When MgWPd6 (P4/mmm) is calculated with DFT (r2SCAN), the Drude plasma frequency is 2.36 eV, the vF,rms is 3.20 ×10⁵ m/s, the ρ·λ is 33.2 ×10⁻¹⁶ Ω m², the smallest principal plasma frequency is 1.74 eV, the largest intraband plasma frequency is 2.62 eV and the figure of merit ρλ along the optimal transport axis is 26.5 ×10⁻¹⁶ Ω m².
When monoclinic IrTi₂S₆ (C2/m) is calculated with r²SCAN+rVV10, the formation energy from the elements is -1.12 eV/atom.